Simulation summary

defect spinel O₈Ti₃Zn₂, Li substitutional on Zn by the study of a defect (r2SCAN, along one configuration coordinate) → width of the defect's emission band at half its height, at 300 K 0.72 eV, defect's Huang-Rhys factor 19.7
F₂NP (#36), Ge substitutional on P by the study of a defect (r2SCAN+rVV10, along one configuration coordinate) → width of the defect's emission band at half its height, at 300 K 0.79 eV, defect's Huang-Rhys factor 11.6
Cu₂SSiTe₃Zn (#8), Ni substitutional on Si by the study of a defect (r2SCAN, along one configuration coordinate) → width of the defect's emission band at half its height, at 300 K 0.12 eV
Cu2GeTeS2 (Imm2), V on Cu's site by the study of a defect (r2SCAN, along one configuration coordinate) → width of the defect's emission band at half its height, at 300 K 0.19 eV, defect's Huang-Rhys factor 4.1
GaAl3N4 (Pm), Pd on Ga's site by the study of a defect (r2SCAN, along one configuration coordinate) → width of the defect's emission band at half its height, at 300 K 0.47 eV, defect's Huang-Rhys factor 6.3
magnesium cadmium telluride MgCd₃Te₄ (#38), As substitutional on Te by the study of a defect (r2SCAN+rVV10, along one configuration coordinate) → width of the defect's emission band at half its height, at 300 K 0.28 eV, defect's Huang-Rhys factor 10.1
anorpiment (As₂S₃) (#2), Pd substitutional on As by the study of a defect (r2SCAN+rVV10, along one configuration coordinate) → width of the defect's emission band at half its height, at 300 K 0.32 eV, defect's Huang-Rhys factor 13.3
Ag₂MgSiTe₄ (#121), Bi substitutional on Si by the study of a defect (r2SCAN+rVV10, along one configuration coordinate) → width of the defect's emission band at half its height, at 300 K 0.19 eV, defect's Huang-Rhys factor 6.1